Computed values

When a lead-on-antimony substitution (5-fold site) in orthorhombic Cu₂LaSb₂ (Cmme, no. 67) (1 out of 12) is calculated with OFR2 (remark: doubtful: it includes the strain energy of another functional's geometry), the substitution energy is 0.68 eV. We ran GGA-PBEsol on orthorhombic AuYCaSeTe₂ (Cmcm, no. 63) and found that its calculated widest gap near the Fermi level is 0.482 eV and its calculated gap between filled and empty levels is 0.482 eV.